BLYP predicts that HfPdCuSn (space group F-43m) has a bulk modulus of 111 GPa.
GGA-PBEsol gives Ag2CdO4 (space group I41/a) a bulk modulus of 120 GPa.
r²SCAN gives La3Bi6SbAs2 (space group C2/m) an a of 12.58 Å, a lattice parameter b of 6.619 Å, a lattice constant c of 8.491 Å, a density of 9.200 g/cm^3, a mean distance to the closest neighbouring atom of 3.244 Å and a lattice parameter β (conventional cell) of 97.55 °.
MACE-MPA-0 (machine-learned potential) gives PtAu2Zn (space group P4/mmm) a ΔEf of -0.21 eV atom⁻¹.
GGA-PBEsol gives ZrFe5 (space group F-43m) a volume per atom of 12.7 Å^3/atom.
GGA-PBEsol predicts that ordered HgSi0.25Ge0.75 (space group Pmm2) has a volume per atom of 26.3 Å^3/atom.
DFT-LDA predicts that HfPbGe2O8 (space group Cmmm) has a CBM effective mass of 0.25 m₀.
HSE predicts that Rh3Pt (space group I4/mmm) has a density of electronic states g(E) within roughly 0.2 eV on either side of the Fermi level of 0.984 states/eV per atom and a mean Fermi speed of 5.507 10⁵ m/s.